Computed values

At the GFN1-xTB (tight binding) level, Mo substituting for Nb (site 1 of 2) in Nb3S4 [P-3m1] (1 in 12) shows a density of states N(E) averaged over approximately E_F ± 0.4 eV of 1.013 states/eV per atom.
At the optPBE-vdW level, a neutral C interstitial in YPd3Al2 [P63/mmc] (36-atom cell) shows a density of states N(E) averaged over approximately E_F ± 0.4 eV of 0.442 states/eV per atom.
At the GGA-PBEsol level, neutral antisite Sn on the Pt sublattice (next to 4 Pd and 8 Pt) in Pt6PdSn [P4/mmm] (calculated in a cell of 32 atoms) shows a density of states N(E) averaged over approximately E_F ± 0.4 eV of 0.893 states/eV per atom.
According to MS-PBEl, a Ti dopant on a Hf site in HfTa2AlC2 [P63/mmc] (12.5% Ti substitution) has a density of states N(E) averaged over approximately E_F ± 0.4 eV of 0.280 states/eV per atom.
At the BEEF-vdW level, FeCo2Ga [Fm-3m] (remark: doubtful: the average over energy may be far from the value at the Fermi level itself, and can even change the other way) shows a density of states N(E) averaged over approximately E_F ± 0.4 eV of 0.420 states/eV per atom and a spin polarisation in the vicinity of the Fermi level of -1.75 %.
According to DFT-LDA, Pb substituting for Ti in NiAs-type TiSe [P63/mmc] (1 in 18) has a density of states N(E) averaged over approximately E_F ± 0.4 eV of 0.790 states/eV per atom.
According to HSE06+D3(BJ), HfSnTe4 [P3m1] has a density of states N(E) averaged over approximately E_F ± 0.4 eV of 0.177 states/eV per atom.
At the r²SCAN level, Hf3ZrMn2GaSb2 [Amm2] (remark: not the ground state) shows a density of states N(E) averaged over approximately E_F ± 0.4 eV of 0.516 states/eV per atom, a spin polarisation in the vicinity of the Fermi level of 6.73 %, a shear modulus (VRH average) of 34.94 GPa, an isotropic Young's modulus in the Voigt–Reuss–Hill (VRH) scheme of 93.10 GPa, an ω_max(Γ) of the simulation cell of 279.3 1/cm and a maximum site-projected spin moment of 4.113 μ_B.
At the r²SCAN level, a neutral Ir vacancy (site 2 of 2) in BaIr [P63/mmc] (calculated in a cell of 32 atoms) shows a density of states N(E) averaged over approximately E_F ± 0.4 eV of 1.102 states/eV per atom.
According to optB88-vdW, a Zn dopant on an Al site in YAlGe [I4/mmm] (1 of 10 replaced) has a density of states N(E) averaged over approximately E_F ± 0.4 eV of 0.408 states/eV per atom.
According to r²SCAN+rVV10, antimony phosphide [P-1] has a density of states N(E) averaged over approximately E_F ± 0.4 eV of 0.194 states/eV per atom.
According to r²SCAN-L, a Bi dopant on an As site (8-fold site) in tungsten diarsenide [C2/m] (1 of 24 replaced) has a density of states N(E) averaged over approximately E_F ± 0.4 eV of 0.419 states/eV per atom.